Computed values

r²SCAN gives an In atom (bonded to 6 O; 2.78 Å from the defect) at interstitial H (charge +1; as a hydroxyl; nearest metals In at 2.6 Å, In at 2.8 Å, In at 2.9 Å, In at 3.2 Å and In at 3.3 Å) in amorphous In2O3 (remark: such values missed their lab check, which had only other elements; a learned potential made the glass) a C_Q (e²qQ/h) of ¹¹⁵In of -222 MHz and an EFG tensor asymmetry of 0.20.

HSE06 on r2SCAN geometries predicts that an In atom (bonded to 4 O at 2.03 to 2.15 Å) in amorphous phase of In-Ga-Zn-O with 4:2:3 cation stoichiometry (defect-free, quenched sample 6) (remark: such values missed their lab check, which had only other elements; a learned potential made the glass) has a C_Q (e²qQ/h) of ¹¹⁵In of -237 MHz.

r²SCAN predicts that an In atom (bonded to 4 O; 3.75 Å from the defect) at interstitial H (charge -1; as H on metal; nearest metals Zn at 1.6 Å, Zn at 1.7 Å, Ga at 2.7 Å, Zn at 3.1 Å and In at 3.1 Å) in amorphous InGaZnO4 of low density (5.24 g/cm³) (remark: such values missed their lab check, which had only other elements; a learned potential made the glass; usually not the lowest form at this charge) has a C_Q (e²qQ/h) of ¹¹⁵In of 253 MHz and an EFG tensor asymmetry of 0.34.

LAK on r2SCAN geometries predicts that an In atom (bonded to 6 O at 2.16 to 2.26 Å) in amorphous In-Ga-Zn oxide (In:Ga:Zn = 2:1:1) (defect-free, quenched sample 6) (remark: such values missed their lab check, which had only other elements; a learned potential made the glass) has a C_Q (e²qQ/h) of ¹¹⁵In of 137 MHz.

HSE06 on r2SCAN geometries gives an In atom (bonded to 6 O at 2.10 to 2.63 Å) in a-In-Zn-O (cation ratio In:Zn = 1:3) (defect-free, quenched sample 3) (remark: such values missed their lab check, which had only other elements; a learned potential made the glass) a C_Q (e²qQ/h) of ¹¹⁵In of 250 MHz.

LAK on r2SCAN geometries predicts that an In atom (bonded to 4 O and 1 H; to 5 O without the defect; 1.89 Å from the defect) at an O vacancy holding two H (charge +2; as one H on metal and a hydroxyl; the missing O was bonded to 2 In and 2 Zn; nearest metals Zn at 1.9 Å, In at 2.0 Å, In at 2.3 Å, Zn at 3.0 Å and Zn at 3.5 Å) in a-In-Zn-O (cation ratio In:Zn = 1:2) (remark: such values missed their lab check, which had only other elements; a learned potential made the glass) has a C_Q (e²qQ/h) of ¹¹⁵In of -211 MHz.

r²SCAN gives an In atom (bonded to 6 O; 3.02 Å from the defect) at interstitial H (charge +1; as a hydroxyl; nearest metals In at 2.5 Å, In at 2.6 Å, In at 2.7 Å, In at 2.7 Å and In at 3.0 Å) in amorphous phase of In-Ga-Zn-O with 5:1:3 cation stoichiometry (remark: such values missed their lab check, which had only other elements; a learned potential made the glass) a C_Q (e²qQ/h) of ¹¹⁵In of 118 MHz and an EFG tensor asymmetry of 0.78.

r²SCAN predicts that an In atom (bonded to 6 O; 3.24 Å from the defect) at an O vacancy holding one H (charge +1; as H on metal; the missing O was bonded to 3 In; nearest metals In at 2.0 Å, In at 2.1 Å, In at 2.2 Å, In at 3.2 Å and Ga at 3.6 Å) in amorphous phase of In-Ga-Zn-O with 3:1:1 cation stoichiometry (remark: such values missed their lab check, which had only other elements; a learned potential made the glass) has a C_Q (e²qQ/h) of ¹¹⁵In of 209 MHz and an EFG tensor asymmetry of 0.38.

HSE06 on r2SCAN geometries gives an In atom (bonded to 5 O; to 6 O without the defect; 3.84 Å from the defect) at an O vacancy holding one H (charge -1; as H on metal; the missing O was bonded to 2 In and 2 Ga; nearest metals Ga at 1.8 Å, Ga at 2.2 Å, In at 2.3 Å, In at 2.3 Å and Ga at 3.4 Å) in amorphous phase of In-Ga-Zn-O with 4:1:1 cation stoichiometry (remark: such values missed their lab check, which had only other elements; a learned potential made the glass; the structure isn't a minimum in HSE06; it may ionize in a larger cell; metals trap two of the electrons, and in HSE06 such forms are almost never as stable as charge +1) a C_Q (e²qQ/h) of ¹¹⁵In of -248 MHz.

r2SCAN with semicore states predicts that an In atom (bonded to 6 O at 2.09 to 2.32 Å) in amorphous phase of In-Ga-Zn-O with 3:1:2 cation stoichiometry (defect-free, quenched sample 5) (remark: such values missed their lab check, which had only other elements; a learned potential made the glass) has a C_Q (e²qQ/h) of ¹¹⁵In of -272 MHz.

r2SCAN with semicore states predicts that an In atom (bonded to 6 O at 2.14 to 2.40 Å) in a-In-Ga-O (cation ratio In:Ga = 3:1) (defect-free, quenched sample 4) (remark: such values missed their lab check, which had only other elements; a learned potential made the glass) has a C_Q (e²qQ/h) of ¹¹⁵In of 117 MHz.

LAK on r2SCAN geometries gives an In atom (bonded to 4 O; 3.40 Å from the defect) at an O vacancy holding two H (charge 0; as two H on metals; the missing O was bonded to 4 In and 1 Zn; nearest metals Zn at 1.7 Å, In at 2.4 Å, In at 2.6 Å, In at 2.7 Å and In at 2.7 Å) in a-In-Zn-O (cation ratio In:Zn = 5:1) (remark: such values missed their lab check, which had only other elements; a learned potential made the glass) a C_Q (e²qQ/h) of ¹¹⁵In of 315 MHz.

r2SCAN with semicore states gives an In atom (bonded to 4 O at 1.99 to 2.09 Å) in amorphous phase of In-Ga-Zn-O with 5:1:6 cation stoichiometry (defect-free, quenched sample 3) (remark: such values missed their lab check, which had only other elements; a learned potential made the glass) a C_Q (e²qQ/h) of ¹¹⁵In of 347 MHz.

LAK on r2SCAN geometries predicts that an In atom (bonded to 5 O; 2.63 Å from the defect) at interstitial H (charge -1; as a hydroxyl; nearest metals In at 2.6 Å, In at 2.6 Å, In at 2.8 Å, Zn at 3.1 Å and In at 3.2 Å) in amorphous phase of In-Ga-Zn-O with 2:2:1 cation stoichiometry (remark: such values missed their lab check, which had only other elements; a learned potential made the glass; metals trap two of the electrons, and in HSE06 such forms are almost never as stable as charge +1; includes a lasting rearrangement of the glass) has a C_Q (e²qQ/h) of ¹¹⁵In of -144 MHz.

LAK on r2SCAN geometries predicts that an In atom (bonded to 5 O; to 6 O without the defect; 2.46 Å from the defect) at an O vacancy (charge +2; the missing O was bonded to 4 In; nearest metals In at 2.3 Å, In at 2.3 Å, In at 2.3 Å, In at 2.5 Å and In at 3.3 Å) in a-In-Zn-O (cation ratio In:Zn = 1:1) (remark: such values missed their lab check, which had only other elements; a learned potential made the glass; the structure isn't a minimum in HSE06; includes a lasting rearrangement of the glass) has a C_Q (e²qQ/h) of ¹¹⁵In of -213 MHz.

r2SCAN with semicore states gives an In atom (bonded to 6 O at 2.10 to 2.36 Å) in a-In-Ga-O (cation ratio In:Ga = 1:1) (defect-free, quenched sample 4) (remark: such values missed their lab check, which had only other elements; a learned potential made the glass) a C_Q (e²qQ/h) of ¹¹⁵In of -188 MHz.